Computed values

Within PET-OMat-S (machine-learned potential), La$_{2}$NiGaSb$_{4}$ (P$\bar{4}$m2) is found to have a ΔH$_{f}$ of -0.65 eV atom⁻¹.
Experimentally, SiO2 (quartz, P3121) has a band gap of 9.0 eV (approximate). Within PBE, fluorite-type silicon(IV) oxide (Fm$\bar{3}$m) is found to have a calculated bandgap of 2.05 eV.